Calculated properties

Within ωB97X-D3(BJ), the transition state for the protolysis reaction RhF₆ + HN(CH₃)₂ → Rh(N(CH₃)₂)F₅ + HF in the gas phase (doublet path) (remark: spin-contaminated) is found to have a length of the breaking Rh–F bond of 2.56 angstrom, a Rh–F Mayer BO (bond being broken) of 0.21, a length of the breaking H–N bond of 1.56 angstrom, a H–N Mayer BO (bond being broken) of 0.12, an incipient Rh–N bond distance of 2.64 angstrom and a forming-bond Rh-N Mayer BO of 0.25.
the gas-phase reaction Rh(CH₃O)F₅ + CH₃OH → Rh(CH₃O)₂F₄ + HF was studied in ωB97X-D3(BJ) (remark: spin-contaminated; a ground state's spin is unsure), where its bond length r(Rh–F) (reactant 1, reacting bond) equals 1.87 angstrom, its Mayer bond order of the first reactant's reacting rhodium–fluorine bond equals 0.78 and its Hirshfeld atomic charge on rhodium in reactant 1 equals 0.89 e.
the RhF₆ + HCOOH → Rh(HCOO)F₅ + HF protolysis transition state in the gas phase (quartet path, step 3 of 3) was studied in ωB97X-D3(BJ), where its length of the Rh–F bond that is cleaved in the reaction equals 2.49 angstrom, its Mayer bond order of the Rh–F bond broken in the reaction equals 0.25, its length of the H–O bond that is cleaved in the reaction equals 5.38 angstrom, its Mayer bond order of the H–O bond broken in the reaction equals 0.00, its Rh-O bond distance (bond that forms during the reaction) equals 2.85 angstrom and its MBO of the Rh–O bond that forms in the reaction equals 0.11.